First-principles data

Within r2SCAN shifted to the HSE06 gap, manganese borohydride (Mn(BH$_4$)$_2$) [I4$_1$/acd] is found to have a n$_∞$ of 1.71, an optical permittivity ε$_{opt}$ of 2.91, a RI at 589 nm of 1.73, a long-wavelength Δn of 0.022, a 589 nm birefringence of 0.024 and an Abbe number of 40.
Within r2SCAN shifted to the HSE06 gap, AlNb$_3$(PO$_4$)$_6$ [R3] is found to have a n$_∞$ of 1.77, an optical permittivity ε$_{opt}$ of 3.14, a RI at 589 nm of 1.81, a long-wavelength Δn of 0.016, a 589 nm birefringence of 0.019 and an Abbe number of 25.